Ba-alloyed RP Sr5Ti4O13 (4 Sr → Ba per 2 f.u.), lowest-energy ordering among those sampled, stress-free cell, SG Fmm2 | r2SCAN+rVV10 (remark: not checked against measurements) | ECN of Ba 12.0 | maximum barium offset with respect to its site in the ideal structure 0.04 Å | mean bond distance around Ti 1.965 Å | d_min of Ti bonds 1.899 Å | ECN of Ti 5.8 | maximum titanium offset with respect to its site in the ideal structure 0.12 Å